At the r2SCAN+rVV10 level, C8H8O2S2 (space group P-1, #2) shows an electrons per atom (filled shells, S 3p) of 3.7 and a band centre from the valence band top (filled shells, S 3p) of -2.95 eV.

At the r²SCAN level, Gd3Tl5 (space group Cmcm, #63) shows a volume of 27 Å³/atom.

At the r2SCAN+rVV10 level, Ba2N2S (space group C2/c, #15) shows a bulk over shear modulus of 1.79, a longitudinal sound speed of 4.27 km/s, a transverse sound speed of 2.41 km/s, a mean sound speed of 2.68 km/s, a Debye temperature of 276 K and a minimum lattice thermal conductivity of 0.60 W/(m K).

According to r2SCAN+rVV10, Cs3In2Cl9 (space group R-3c, #167) has a quadrupole coupling size (In) of 90.6 MHz and a highest NQR line (In) of 15.1 MHz.

At the r²SCAN level, Ca2MgAu3Zn4 (space group P-4m2, #115) shows a width of hyperbolic range of 0.00 eV and a mean interband ε2 from 800 to 2500 nm of 38.

According to r²SCAN, Ni6Ga2B (space group Fm-3m, #225) has a nearest neighbours (Ni–B) of 1.89 Å and a nearest neighbours (Ni–Ga) of 2.58 Å.

According to r²SCAN, Ba3WN4 (space group Pnma) has a volume of 20 Å³/atom.

At the r²SCAN level, TiPt7Si2 (space group I4/mmm, #139) shows a states at the Fermi level per eV per atom of its element (Ti 3d) of 0.38, a states at the Fermi level per eV per atom of its element (Pt 5d) of 0.17 and a states at the Fermi level per eV per atom of its element (Si 3p) of 0.18.

At the r2SCAN+rVV10 level, TlTbSe2 (space group R-3m, #166) shows a mean electron effective mass of 0.71 m_e.

According to r²SCAN, Ba2Mn3As2O2 (space group I4/mmm, #139) has a bulk modulus of 64 GPa.

According to r²SCAN, V3SiC2 (space group P63/mmc) has a mean interband ε2 from 800 to 2500 nm of 37.

At the r2SCAN+rVV10 level, WTe2 (space group P-6m2, #187) shows an electron density of states mass of 1.7 m_e, an effective density of conduction states at 300 K of 5.7e+19 per cm³, a distance to the next conduction band of 0.00 eV, a hole mass of 0.73 m_e, a hole density of states mass of 1.2 m_e and an effective density of valence states at 300 K of 3.3e+19 per cm³.

At the r2SCAN+rVV10 level, AuGaTe3 (space group P-1, #2) shows a bulk over shear modulus of 2.03, a longitudinal sound speed of 2.33 km/s, a transverse sound speed of 1.27 km/s, a mean sound speed of 1.42 km/s, a Debye temperature of 136 K and a minimum lattice thermal conductivity of 0.28 W/(m K).

According to r2SCAN+rVV10, Rb3Ac2ScS6 (space group C2/m, #12) has a mean Bader charge (Rb) of 0.80 e, a mean Bader charge (Sc) of 1.92 e, a mean Bader charge (Ac) of 2.05 e and a mean Bader charge (S) of -1.40 e.

According to r2SCAN+rVV10, Nb(PF6)F4 (space group P-1, #2) has a mean Bader charge (Nb) of 3.11 e, a mean Bader charge (P) of 3.99 e and a mean Bader charge (F) of -0.71 e.

At the r²SCAN level, CaFe5As3 (space group P21/m, #11) shows a states at the Fermi level of 0.40 per eV per atom.

According to r2SCAN+rVV10, C15H10ClFO2S (space group P-1, #2) has an electron mass (at 13° from [01−1]) of 7.6 m_e, an electron mass (at 9° from the normal to the bc plane) of 10 m_e and an electron mass (at 8° from [011]) of 16 m_e.

According to r²SCAN, MgCO3 (space group Pnma, #62) has a mean Bader basin volume (Mg) of 4.8 Å³, a mean Bader basin volume (C) of 2.7 Å³ and a mean Bader basin volume (O) of 13.5 Å³.

At the r2SCAN+rVV10 level, LaSnSb2 (space group P4/nmm, #129) shows a colour CIELAB (L*) of 80, a colour CIELAB (a*) of 4, a colour CIELAB (b*) of -2 and a colour CIELAB (C*) of 4.

At the r2SCAN+U level, TaVO4 (space group P21/c) shows an elastic constant (C11) of 323 GPa, an elastic constant (C12) of 183 GPa, an elastic constant (C13) of 161 GPa, an elastic constant (C22) of 297 GPa, an elastic constant (C23) of 179 GPa and an elastic constant (C33) of 384 GPa.

According to r²SCAN, Ni3AgSi6 (space group R-3m, #166) (remark: metallic, and in good metals electrons carry most of the heat) has a bulk over shear modulus of 2.13, a longitudinal sound speed of 6.62 km/s, a transverse sound speed of 3.56 km/s, a mean sound speed of 3.97 km/s, a Debye temperature of 493 K and a minimum lattice thermal conductivity of 1.3 W/(m K).

According to r2SCAN+rVV10, CaBr4 (space group P-1, #2) has a mean Bader basin volume (Ca) of 14.0 Å³ and a mean Bader basin volume (Br) of 34.7 Å³.

According to r²SCAN, Hf3GeN (space group Cmcm, #63) has a states at the Fermi level per eV per atom of its element (Hf 5d) of 0.57, a states at the Fermi level per eV per atom of its element (Ge 4s) of 0.011, a states at the Fermi level per eV per atom of its element (Ge 4p) of 0.14 and a states at the Fermi level per eV per atom of its element (N 2p) of 0.061.

At the r²SCAN level, BaLaGa3O7 (space group Cmm2, #35) shows a mean Bader charge (Ba) of 1.63 e, a mean Bader charge (La) of 2.23 e, a mean Bader charge (Ga) of 1.89 e and a mean Bader charge (O) of -1.36 e.

According to r²SCAN, BaRh(SO4)2 (space group P-1, #2) has an other spins edge below the valence band top of 0.06 eV and an other spins edge above the conduction band bottom of 0.14 eV.

At the r2SCAN+rVV10 level, Tl2RuCl6 (space group I4/mmm, #139) shows a band centre from the valence band top (filled shells, Cl 3p) of -2.90 eV.

At the r²SCAN level, Nb5Ge (space group Cmmm) shows a bulk modulus of 177 GPa.

According to HSE, Al2VBr8 (space group C2/m, #12) has a sizes of the largest moments within atomic spheres (V) of 2.59 μB.

According to r²SCAN, MgPdCuIn (space group F-43m) has a states at the Fermi level per eV per atom of its element (Pd 4d) of 0.19, a states at the Fermi level per eV per atom of its element (Cu 3d) of 0.073, a states at the Fermi level per eV per atom of its element (In 5s) of 0.079 and a states at the Fermi level per eV per atom of its element (In 5p) of 0.52.

According to r2SCAN+U, Tl2MgFeF6 (space group Immm, #71) has a formation energy of -2.7 eV/atom.

At the r²SCAN level, Cu2ZnAsS4 (space group I-42m, #121) shows a plasma frequency of 1.98 eV, a rms Fermi velocity of 2.82 ×10⁵ m/s, a resistivity times mean free path of 35.9 ×10⁻¹⁶ Ω m², a lowest plasma frequency of 1.40 eV, a highest plasma frequency of 2.21 eV and a resistivity times mean free path along best axis of 29.6 ×10⁻¹⁶ Ω m².

According to r²SCAN, HfPdAg (space group Cmcm, #63) has an interband ε2 (3 eV) of 11 and an interband ε2 (5 eV) of 13.